Computed values

MgO2Zn [P-6m2, hexagonal] | GGA-PBEsol | lattice parameter along the a axis 3.475 Å | unit-cell parameter c 4.281 Å